First-principles data

At the r²SCAN level, CsRbTeF6 (space group P3) shows a lattice constant a of 6.656 Å, a lattice parameter c of 4.405 Å, a D_calc of 4.519 g/cm^3 and an average nearest-neighbor distance ⟨d_NN⟩ of 2.246 Å.
According to r²SCAN, CuAgCdSiS2Te2 (space group C2) has a lattice constant a of 8.299 Å, a length of lattice vector b of 11.28 Å, a lattice parameter c of 5.845 Å, a D_calc of 5.267 g/cm^3, an average nearest-neighbor distance ⟨d_NN⟩ of 2.384 Å and a conventional unit cell angle β of 133.3 °.